{"compound": "Sr2AuC", "system": "(001)-cut slab, about 10 Å thick, with As for the outermost Au", "method": "DFT-PBE", "calculated band gap [eV]": 0.00}